Simulation summary

We ran PBEsol on r2SCAN+rVV10 geometries on a short-circuited Pd(001)/PbZr0.5Ti0.5O3(001)/Pd(001) capacitor with a tetragonal P4mm film (16 cation planes thick, ending in (Zr,Ti)O2 below and PbO above, ordered alloy, fcc Pd strained to fit the film, single domain, at the bottom electrode) (remark: the same calculation in r2SCAN+rVV10 missed its lab check; sensitive to the k-mesh; sensitive to spin; an interface reacted; includes any change in the interface's bonding) and found that its change in the electron barrier on polarization switching (pointing away from the electrode minus toward it) is 1.15 eV.

We ran RPBE on r2SCAN+rVV10 geometries on a polar Pca2_1 Hf0.5Zr0.5O2(001) slab between the (110) faces of two molybdenum electrodes shorted together (8 cation planes thick, ordered alloy, bcc Mo strained to fit the film, abrupt single-domain model, polarization counted from cubic fluorite, with Sc in place of all the outermost cations and 1/2 O removed for each outermost cation at its top interface, at the bottom electrode) (remark: the same calculation in r2SCAN+rVV10 missed its lab check; includes any change in the interface's bonding) and found that its change in the electron barrier on polarization switching (pointing away from the electrode minus toward it) is -0.02 eV.

We ran spin-polarized r2SCAN+rVV10 on geometries relaxed without spin on a short-circuited capacitor of tetragonal P4mm PbZr0.5Ti0.5O3(001) with Ni-terminated NiAl(001) electrodes (17 cation planes thick, ending in PbO, ordered alloy, CsCl-type NiAl strained to fit the film, abrupt single-domain model) (remark: the same calculation in r2SCAN+rVV10 missed its lab check; includes any change in the interface's bonding) and found that its change in the electron barrier on polarization switching (pointing away from the electrode minus toward it) is 0.75 eV.

We ran PBEsol on r2SCAN+rVV10 geometries on a polar Pca2_1 Hf0.5Zr0.5O2(001) slab between the (110) faces of two tungsten electrodes shorted together (8 cation planes thick, ordered alloy, bcc W strained to fit the film, single domain, polarization counted from cubic fluorite, with Ga in place of all the outermost cations and 1/2 O removed for each outermost cation at its top interface, at the top electrode) (remark: the same calculation in r2SCAN+rVV10 missed its lab check; an interface reacted; includes any change in the interface's bonding) and found that its change in the electron barrier on polarization switching (pointing away from the electrode minus toward it) is 0.93 eV.

When a shorted capacitor of wurtzite Al0.67Sc0.33N (0001) on Mo(110) and under Ti-ended TiN(111) (8 cation planes thick, ordered alloy with zigzag chains of the rarer cation, bcc Mo and rock-salt TiN strained to fit the film, abrupt single-domain model, at the top electrode) is calculated with PBEsol with a finer k-mesh on r2SCAN+rVV10 geometries (remark: the same calculation in r2SCAN+rVV10 missed its lab check; the top electrode is strained by up to 5.6%; includes any change in the interface's bonding), the change in the electron barrier on polarization switching (pointing away from the electrode minus toward it) is -0.98 eV.

We ran RPBE on r2SCAN+rVV10 geometries on a wurtzite-structured ZnO(0001) thin film with nitrogen-terminated MoN(0001) top and bottom electrodes shorted together (tFE = 8 cation layers, MoN (NiAs type) strained to match the FE, single domain, abrupt metal/FE interfaces) (remark: the same calculation in r2SCAN+rVV10 missed its lab check; an electrode reconstructed; carriers spilled into the film in r2SCAN+rVV10, so barriers and fields reflect a pinned band edge, not the interface; includes any change in the interface's bonding) and found that its change in the electron barrier on polarization switching (pointing away from the electrode minus toward it) is 0.49 eV.

When a shorted metal-ferroelectric-metal structure of Pca2_1 HfO2(001) with Ti-terminated TiN(111) as top and bottom electrodes (8 cation planes thick, rock-salt TiN strained to fit the film, abrupt single-domain model, polarization counted from cubic fluorite, with 1/2 O added and 1/2 H added for each outermost cation at its top interface, at the bottom electrode) is calculated with PBEsol with a finer k-mesh on r2SCAN+rVV10 geometries (remark: the same calculation in r2SCAN+rVV10 missed its lab check; includes any change in the interface's bonding), the change in the electron barrier on polarization switching (pointing away from the electrode minus toward it) is -0.16 eV.

When a shorted capacitor of polar (Pca21) Hf0.5Zr0.5O2 (001) between Si-ended CoSi2(001) electrodes (8 cation planes thick, ordered alloy, fluorite-type CoSi2 strained to fit the film, abrupt single-domain model, polarization counted from cubic fluorite, with 1/2 N added for each outermost cation at its top interface, at the bottom electrode) is calculated with TASK on r2SCAN+rVV10 geometries (remark: the same calculation in r2SCAN+rVV10 missed its lab check; the electrode is strained by up to 5.1%; includes any change in the interface's bonding), the change in the electron barrier on polarization switching (pointing away from the electrode minus toward it) is -0.11 eV.

We ran RPBE on r2SCAN+rVV10 geometries on a shorted metal-ferroelectric-metal structure of Pca2_1 Hf0.5Zr0.5O2(001) with Ti-terminated TiN(111) as top and bottom electrodes (8 cation planes thick, ordered alloy, rock-salt TiN strained to fit the film, abrupt single-domain model, polarization counted from cubic fluorite, with Y in place of all the outermost cations and 1/2 O removed for each outermost cation at its top interface, at the top electrode) (remark: the same calculation in r2SCAN+rVV10 missed its lab check; includes any change in the interface's bonding) and found that its change in the electron barrier on polarization switching (pointing away from the electrode minus toward it) is 1.22 eV.

When a short-circuited capacitor of tetragonal P4mm PbZr0.5Ti0.5O3(001) with Rh-terminated RhAl(001) electrodes (17 cation planes thick, ending in (Zr,Ti)O2, ordered alloy, CsCl-type RhAl strained to fit the film, abrupt single-domain model) is calculated with TASK on r2SCAN+rVV10 geometries (remark: the same calculation in r2SCAN+rVV10 missed its lab check; the electrode is strained by up to 5.2%; carriers spilled into the film in r2SCAN+rVV10, so barriers and fields reflect a pinned band edge, not the interface; includes any change in the interface's bonding), the change in the electron barrier on polarization switching (pointing away from the electrode minus toward it) is 1.65 eV.

When a polar Pca2_1 HfO2(001) slab between the (110) faces of two tungsten electrodes shorted together (8 cation planes thick, bcc W strained to fit the film, abrupt single-domain model, polarization counted from cubic fluorite, with 1/2 O removed for each outermost cation at its top interface, at the top electrode) is calculated with TASK on r2SCAN+rVV10 geometries (remark: the same calculation in r2SCAN+rVV10 missed its lab check; includes any change in the interface's bonding), the change in the electron barrier on polarization switching (pointing away from the electrode minus toward it) is 0.42 eV.

We ran RPBE on r2SCAN+rVV10 geometries on a short-circuited Pt(111)/wurtzite AlN(0001)/Pt(111) capacitor (8 cation planes thick, fcc Pt strained to fit the film, abrupt single-domain model, with 1/3 N removed for each outermost cation at its top interface, at the top electrode) (remark: the same calculation in r2SCAN+rVV10 missed its lab check; an electrode reconstructed; includes any change in the interface's bonding) and found that its change in the electron barrier on polarization switching (pointing away from the electrode minus toward it) is 1.35 eV.